Simulation summary

Q: What does DD-r2SCANH give for CaMnOS (#36) (remark: not the ground state)?
A: The calculated largest gap near EF is 3.445 eV, the calculated highest occupied to lowest unoccupied eigenvalue gap is 3.445 eV and the maximum atom-resolved spin moment is 4.180 μ_B.

Q: What does HSE06 hybrid DFT give for Mn substituting for Zn (site 2 of 3) in Cd3Zn3Se2Te4 (P3m1) (1 in 9)?
A: The calculated largest gap near EF is 1.093 eV, the calculated highest occupied to lowest unoccupied eigenvalue gap is 1.093 eV, the net μ_spin per cell is 5 μ_B and the maximum atom-resolved spin moment is 4.616 μ_B.